Calculated properties

We ran r2SCAN meta-GGA on Rb3LuB2O6 in P-3m1, #164 and found that its formation energy is -2.64 eV per atom.

When SnPdNb2 in Immm, #71 is calculated with r2SCAN meta-GGA, the elastic tensor component C11 is 199 GPa, the elastic tensor component C12 is 190 GPa, the elastic tensor component C13 is 135 GPa, the elastic tensor component C22 is 221 GPa, the elastic tensor component C23 is 113 GPa and the elastic tensor component C33 is 269 GPa.

When NbLiO3 in R3m, #160 is calculated with r2SCAN meta-GGA, the occupation n_4d per Nb atom is 2.6, the VBM-referenced center of mass of the occupied Nb 4d partial DOS is -3.83 eV, the occupation n_2p per O atom is 4.9 and the VBM-referenced center of mass of the occupied O 2p partial DOS is -2.43 eV.

When Pt5YSb in P4/mmm, #123 is calculated with r2SCAN meta-GGA, the bare Drude plasma energy is 2.86 eV, the minimum Drude plasma frequency over polarization directions is 2.59 eV, the lowest plasmon energy is 12.46 eV, the percentage of solar radiation absorbed by an opaque slab is 40 %, the VLT (10 nm film) is 12 % and the hyperbolic bandwidth is 0.00 eV.